hcp Ni by EAM (force field) -> lowest zone-centre optic mode frequency (negative when imaginary) 140.4 1/cm
tetragonal Ge₃O₉SnTi₂ (P4/mmm) by MACE-MPA-0 (machine-learned potential) -> lowest zone-centre optic mode frequency (negative when imaginary) -258.4 1/cm
trigonal CuInSe₂ (P3m1) by PET-MAD-S 1.6 (machine-learned potential) -> lowest zone-centre optic mode frequency (negative when imaginary) 32.77 1/cm
vacancy-ordered double perovskite Cs2PbCl6 (Fm-3m) by DFT (PBE) -> lowest zone-centre optic mode frequency (negative when imaginary) 31.66 1/cm, average high-frequency dielectric constant 3.000, direction-averaged n(0) 1.732, optical birefringence (extraordinary minus ordinary) 0.000
fluorite-type CoSi₂, ε_biax = -1% in the (111) plane by DFT (PBEsol) -> lowest zone-centre optic mode frequency (negative when imaginary) 344.2 1/cm
monoclinic Cd₂Te₃Zn (Cm) by DFT (PBE) -> lowest zone-centre optic mode frequency (negative when imaginary) 28.66 1/cm
tetragonal C₂HfMo (P4/mmm) by MACE-MPA-0 (machine-learned potential) -> lowest zone-centre optic mode frequency (negative when imaginary) 76.11 1/cm
1T-PtTe₂ by r2SCAN+D3(BJ) -> lowest zone-centre optic mode frequency (negative when imaginary) 105.2 1/cm